First-principles data

compound; space group; case; functional; remark; result
CuIn5O8 (copper indium oxide); F-43m; V(In)^{×} defect (4-fold site), supercell of 28 atoms; r2SCAN+rVV10; doubtful; average DOS within approximately ±0.4 eV of the Fermi level 0.504 states/eV per atom
MgCu4Sn; F-43m; Pb substituting for Sn, 1 in 4; DFT (PBE); -; average DOS within approximately ±0.4 eV of the Fermi level 0.201 states/eV per atom
(110) alpha-tantalum metal surface; -; 13.9 Å thick; DFT (PBEsol); -; "average nearest-neighbor distance 2.785 angstrom; film thickness (nucleus to nucleus) 11.39 angstrom; shortest nearest-neighbor distance 2.760 angstrom"
(11-20) WSiC2 surface; P3m1; 6.2 Å thick; DFT (PBEsol); -; average DOS within approximately ±0.2 eV of the Fermi level 0.285 states/eV per atom